Q: What does MACE-MPA-0 (machine-learned potential) give for Al3 N2 P1 [Imm2, orthorhombic]?
A: The cell volume per atom is 13 Å³ per atom.

Q: What does WC give for Al4 Os1 Ru1(100) [C2/m, monoclinic] (film thickness 4.2 Å) (remark: doubtful: it includes the strain energy of another functional's geometry)?
A: The E_surf is 1.9 J/m^2.

Task: estimate the PET-OMat-S (machine-learned potential) result for N2 Nb1 V1 [Cmc21, orthorhombic].
Answer: cell volume per atom 10 Å³ per atom

Q: What does PBEsol give for ordered AlP0.5Sb0.5(11-20) [R3m, rhombohedral] (film thickness 8.3 Å) (remark: doubtful: it includes the strain energy of another functional's geometry)?
A: The E_surf is 0.6 J/m^2.

Task: estimate the PBEsol result for a (100) film of hafnium oxide (slab thickness of about 7 Å).
Answer: unit-cell parameter a 3.570 angstrom, b-axis length 5.142 angstrom and thickness between the outermost atoms 5.673 angstrom

Q: What does HSE06@PBE give for a sheet of Bi2 In1 Sb1 Te6 (remark: doubtful)?
A: The IP is 5.5 eV.

Q: What does PBEsol give for ordered KAgSi0.5Ge0.5O3 [C2, monoclinic]?
A: The mass per unit volume is 4.620 g/cc, the nearest-neighbor distance averaged over all atoms is 1.932 angstrom, the unit-cell parameter a is 6.151 angstrom, the b-axis length is 11.13 angstrom, the lattice parameter c is 5.187 angstrom and the β (conventional cell) is 96.65 degrees.

Q: What does PBEsol give for As1 K1 Na2 O4(100) [I-42m, tetragonal] (film thickness 8.6 Å)?
A: The conduction band minimum below the vacuum level is 3.0 eV.